Computed values

| formula | method | remark | E_seg relative to the same defect in bulk RuAl (negative = bound) [eV] |
|---|---|---|---|
| diffusion of the interstitial B along the Σ3 (111)[1-10] symmetric tilt grain boundary in CsCl-type RuAl | DFT (r2SCAN) | not checked against measurements; some host atoms leave their sites in the lowest form | -0.12 |